| Formula | System | Functional | Remark | Mean defect-induced phonon scattering rate at 2 THz [ns⁻¹] | Mean defect-induced phonon scattering rate at 3 THz [ns⁻¹] | Mean defect-induced phonon scattering rate at 4 THz [ns⁻¹] | Mean defect-induced phonon scattering rate at 6 THz [ns⁻¹] | Mean defect-induced phonon scattering rate at 8 THz [ns⁻¹] | Mean defect-induced phonon scattering rate at 12 THz [ns⁻¹] |
|---|---|---|---|---|---|---|---|---|---|
| 4H-SiC | sulfur substituting for carbon, 4H polytype, C(h) site, q = 0, defect concentration 1×10²⁰ cm⁻³ | HSE06 (partly with r²SCAN force constants) + T-matrix and Boltzmann transport | the same calculation in r2SCAN missed its lab check; from a small supercell, whose images affect the defect strongly | 0.15 | 0.89 | 3.4 | 40 | 170 | 97 |